When C40 TiSi2 in P6222 (+2% biaxial strain in the (10-10) plane) is calculated with PET-MAD-S 1.6 (machine-learned potential), the E(ε) − E(0) is 10.98 meV/atom and the ⟨σ∥⟩ (tension positive) is 6.138 GPa.